r2SCAN+rVV10 predicts that a hexagonal wurtzite Zn₀.₆₇Mg₀.₃₃O(0001) slab between the Al-terminated (001) surfaces of two CoAl electrodes shorted together (8 cation planes thick, ordered alloy with zigzag chains of the rarer cation, CsCl-type CoAl strained to fit the film, single domain, planes counted from the interface that the polarization points away from) (remark: not checked against measurements; an interface reacted) has an out-of-plane polar cation-anion offset in cation plane 7 of 0.58 Å and an out-of-plane polar cation-anion offset in cation plane 8 of -0.03 Å.

r2SCAN+rVV10 gives a shorted capacitor of polar (Pca21) HfO2 (001) between Mo(110) electrodes (8 cation planes thick, bcc Mo strained to fit the film, abrupt single-domain model, polarization counted from cubic fluorite, with 1/2 O added for each outermost cation at its top interface, polarized away from the top interface, planes counted from the interface that the polarization points away from) (remark: not checked against measurements) an out-of-plane polar cation-anion offset in cation plane 7 of 0.32 Å.

r2SCAN+rVV10 predicts that a shorted capacitor of wurtzite Al0.67Sc0.33N (0001) between W(110) electrodes (8 cation planes thick, ordered alloy with zigzag chains of the rarer cation, bcc W strained to fit the film, abrupt single-domain model, with 2/3 N added for each outermost cation at its top interface, polarized toward the top interface, planes counted from the interface that the polarization points away from) (remark: not checked against measurements) has an out-of-plane polar cation-anion offset in cation plane 7 of 0.54 Å and an out-of-plane polar cation-anion offset in cation plane 8 of 0.58 Å.

r2SCAN+rVV10 predicts that an MFM capacitor at 0 V (ferroelectric: tetragonal P4mm PbTiO₃ (001), both electrodes: Al (001)) (16 cation planes thick, ending in TiO2 below and PbO above, fcc Al strained to fit the film, abrupt single-domain model, polarized away from the top interface, planes counted from the interface that the polarization points away from) (remark: not checked against measurements; an electrode reconstructed) has an out-of-plane polar cation-anion offset in cation plane 7 of 0.34 Å, an out-of-plane polar cation-anion offset in cation plane 8 of 0.26 Å, an out-of-plane polar cation-anion offset in cation plane 9 of 0.33 Å, an out-of-plane polar cation-anion offset in cation plane 10 of 0.25 Å, an out-of-plane polar cation-anion offset in cation plane 11 of 0.30 Å and an out-of-plane polar cation-anion offset in cation plane 12 of 0.21 Å.

r2SCAN+rVV10 gives a parallel-plate capacitor of wurtzite-type Al₀.₆₇Sc₀.₃₃N(0001) with both Pd(110) plates grounded (t = 8 cation layers, ordered zigzag chains of minority cations, fcc Pd strained to film, monodomain, abrupt interfaces, layers numbered along +P) (remark: not checked against measurements; the electrode is strained by up to 5.6%; an electrode reconstructed) an out-of-plane polar cation-anion offset in cation plane 7 of 0.47 Å and an out-of-plane polar cation-anion offset in cation plane 8 of 0.54 Å.

r2SCAN+rVV10 gives a wurtzite-phase ZnO (0001) layer between two grounded Zr (0001) contacts (8 cation planes thick, hcp Zr strained to fit the film, single domain, planes counted from the interface that the polarization points away from) (remark: not checked against measurements; an interface reacted) an out-of-plane polar cation-anion offset in cation plane 7 of 0.73 Å and an out-of-plane polar cation-anion offset in cation plane 8 of -3.47 Å.

r2SCAN+rVV10 predicts that a wurtzite-phase Ga₀.₆₇Sc₀.₃₃N (0001) layer between two grounded B-terminated TiB₂ (0001) contacts (8 cation planes thick, ordered alloy with zigzag chains of the rarer cation, AlB2-type TiB2 strained to fit the film, single domain, planes counted from the interface that the polarization points away from) (remark: not checked against measurements; the electrode is strained by up to 5.3%; an electrode reconstructed; an interface reacted) has an out-of-plane polar cation-anion offset in cation plane 7 of 0.60 Å and an out-of-plane polar cation-anion offset in cation plane 8 of 0.67 Å.

r2SCAN+rVV10 predicts that a shorted capacitor of wurtzite Al0.67Sc0.33N (0001) between Ti-ended TiN(111) electrodes (8 cation planes thick, ordered alloy with zigzag chains of the rarer cation, rock-salt TiN strained to fit the film, abrupt single-domain model, with W in place of the metal of the electrode's first plane at its top interface, polarized toward the top interface, planes counted from the interface that the polarization points away from) (remark: not checked against measurements; the electrode is strained by up to 5.6%; an electrode reconstructed) has an out-of-plane polar cation-anion offset in cation plane 7 of 0.52 Å and an out-of-plane polar cation-anion offset in cation plane 8 of 0.57 Å.

r2SCAN+rVV10 gives a hexagonal wurtzite Ga₀.₆₇Sc₀.₃₃N(0001) slab between the Al-terminated (001) surfaces of two RhAl electrodes shorted together (8 cation monolayers (ML), ordered zigzag-chain arrangement of the rarer cation, CsCl-type RhAl lattice-matched to the film by strain, ideal abrupt interfaces, one domain, counting starts at the interface at the tail of P) (remark: not checked against measurements) an out-of-plane polar cation-anion offset in cation plane 7 of 0.60 Å and an out-of-plane polar cation-anion offset in cation plane 8 of 0.65 Å.

r2SCAN+rVV10 predicts that an MFM capacitor at 0 V (ferroelectric: tetragonal P4mm PbZr₀.₅Ti₀.₅O₃ (001), both electrodes: Rh (001)) (17 cation planes thick, ending in (Zr,Ti)O2, ordered alloy, fcc Rh strained to fit the film, abrupt single-domain model, planes counted from the interface that the polarization points away from) (remark: not checked against measurements; the electrode is strained by up to 6.0%) has an out-of-plane polar cation-anion offset in cation plane 7 of 0.33 Å, an out-of-plane polar cation-anion offset in cation plane 8 of 0.43 Å, an out-of-plane polar cation-anion offset in cation plane 9 of 0.33 Å, an out-of-plane polar cation-anion offset in cation plane 10 of 0.44 Å, an out-of-plane polar cation-anion offset in cation plane 11 of 0.33 Å and an out-of-plane polar cation-anion offset in cation plane 12 of 0.43 Å.